DFT results

MACE-MPA-0 (machine-learned potential) gives ScNbO₄ [P2₁, monoclinic] a volume of 11.3 Å³/atom. r2SCANh gives CdPbSSe [Pmm2, orthorhombic] (fixed CdHgSSe cell) a calculated lowest direct bandgap of 1.837 eV. vdW-DF-cx gives ordered VWSn₀.₂₅Si₀.₇₅ [P4̄3m, cubic] a density of states N(E) averaged over approximately EF ± 0.4 eV of 1.031 states/eV per atom, a degree of spin polarisation around EF of -7.81 % and a largest on-site spin moment of 0.976 μB. GGA-PBEsol gives Ta₃Ti₂C₅ [C2/m, monoclinic] (uniaxial strain ε = -0.75% along [010]) a calculated energy band gap of 0.00 eV.